crystal  symmetry  case  method  remark  result  measured
SbSeI (antimony selenoiodide)  Pnma, orthorhombic  Br at the Se position, sublattice concentration 1/8  PET-OMat-S+D3(BJ) (machine-learned potential)  -  substitution energy 0.0 eV  -
(100) Co2AgCu4 surface  C2/m, monoclinic  thickness t = 5.3 Å  PBE  -  work function 4.6 eV  -
Zr5CN4  I4/mmm, tetragonal  -  SevenNet-l3i5 (machine-learned potential)  -  lowest optical phonon at the zone centre (negative if imaginary) 99.63 cm⁻¹  -
Au  Im-3m  (111) surface, 8.4 Å film  EAM (force field)  -  surface energy 1.1 J/m²  Au (fcc, Fm-3m): mean surface energy 1.4 J/m²
zinc-blende InSb  F-43m  (110) surface, 6.9 Å film  revPBE  -  ionization potential 4.4 eV  ionisation energy 4.77 eV (single crystal, (110) face, photoelectric threshold)
(110) B2 MgAu surface  Pm-3m, cubic  thickness t = 6.9 Å  PBEsol  -  work function 4.1 eV  -
rutile MgF2  P42/mnm  (100) surface, 9.4 Å film  PBEsol+D3  -  ionization potential 9.2 eV  -
Ge2SSe  P21/m, monoclinic  free-standing 2D crystal, 1 monolayer  LDA  doubtful  electron affinity 3.6 eV  -
SnGe  P3m1  neutral Sn vacancy (site 1 of 4), 32-atom cell  LDA  -  mean outward shift of the defect site's first shell of neighbours -0.369 Å; largest shift of a host atom 0.388 Å  -
IrCu2  P-3m1, trigonal  neutral N in an interstitial position, -1.5% biaxial strain in the (0001) plane (cubic {111}), 27-atom supercell  vdW-DF2  -  density of states within about 0.4 eV of the Fermi level 0.598 states/eV per atom  -
Li2AlGaTe4  I-4  -  LDA  doubtful: it includes the strain energy of another functional's geometry  formation energy -0.6 eV per atom  -
Al3AsSb2  Cm, monoclinic  neutral vacancy on the Sb sublattice, supercell size: 30 atoms, reference: pure elements  PBEsol  -  formation energy 3.2 eV  -
In2AlPAs2  P3m1, trigonal  Sn at the In position (next to 1 As and 3 P), sublattice concentration 1/8  PBE  -  computed gap between filled and empty levels 0.000 eV  -
Ti2Co4AgAl  Cmmm  (100) surface, 15.1 Å film  PBEsol  -  mean distance to the nearest neighbour 2.449 Å; distance between the film's outermost nuclei 14.31 Å; shortest distance between two atoms 2.344 Å  -
AlN (aluminum nitride)  -  free-standing 2D crystal  SCAN  -  electron affinity 2.1 eV  -
(110) B3 aluminum phosphide surface  -  thickness t = 3.9 Å  r²SCAN  -  surface energy 0.8 J/m²  -
orthorhombic La-123  -  N at the O position (site 4 of 4), sublattice concentration 1/14  PBE+rVV10L  doubtful  density of states within about 0.4 eV of the Fermi level 0.469 states/eV per atom  -
ZrPtSi  F-43m, cubic  -  rSCAN  -  computed band gap 1.5 eV  -
B2 CoAl  Pm-3m  (110) surface, 12.0 Å film  revPBE  -  density of states within about 0.2 eV of the Fermi level 0.501 states/eV per atom  -
MgAg2Cd  Fm-3m, cubic  -  rev-vdW-DF2  -  density of states within about 0.4 eV of the Fermi level 0.280 states/eV per atom  -
Sn3GeSi2N8  Pm, monoclinic  neutral vacancy on the N sublattice (site 4 of 8), supercell size: 28 atoms, reference: pure elements  revPBE+D3(BJ)  doubtful: it includes the strain energy of another functional's geometry  formation energy 1.3 eV  -
(110) MnFePtNi surface  P4mm, tetragonal  thickness t = 7.6 Å  r²SCAN  -  net magnetic moment 2.1 μB per atom  -
(10-10) In2AlP3 surface  P-3m1, trigonal  thickness t = 6.6 Å  PBE  -  surface energy 0.4 J/m²  -
B3AlP4  P-4m2  Se substituting for P (next to 4 B), 25% Se  PBEsol  -  computed gap between filled and empty levels 0.000 eV  -